CdZnSeS (Pca2_1) was studied in DFT-r2SCAN, where its magnetic moment equals 0.0 μB per atom.